First-principles data

formula  space group  system  functional  result
Hf₂Te₃  #148  (112̄0) surface plane, film 10.3 angstroms in thickness  vdW-DF-cx  electronic density of states near the Fermi level (within about 0.2 eV) 0.472 states/eV per atom
MgLa₂TiO₆  #14  C_O defect (site 3 of 3), site fraction 1/24  r²SCAN  total spin moment per cell 2 Bohr magnetons; largest local magnetic moment (spin contribution) 1.088 Bohr magnetons